{"compound": "InGaZnO₄ (amorphous, low density, 5.53 g/cm³)", "system": "O atom (bonded to 2 In, 1 Ga and 1 Zn; 3.91 Å from the defect) at an O vacancy (charge 0; the missing O was bonded to 1 In, 1 Ga and 2 Zn; nearest metals In at 1.9 Å, Zn at 2.0 Å, Zn at 2.2 Å, Ga at 2.3 Å and Zn at 3.6 Å)", "method": "HSE06 on r²SCAN geometries", "remark": "such values missed their lab check; a learned potential made the glass", "oxygen-17 quadrupolar coupling C_Q [MHz]": -3.82}